compound; system; theory; remark; trap energy E_T − E_V for the +2/0 transition, with respect to the a-InGaZnO4 valence band [eV]
an O vacancy near the interface of amorphous SiO2 on amorphous InGaZnO4 (model 2); 3.4 Å into the amorphous InGaZnO4 from interface 2; HISS; "one site in one model; the glass itself may hold the carrier; includes a wider rearrangement of the stack; a lower structure may be missing; the same calculation in HSE06 missed its lab check"; 2.86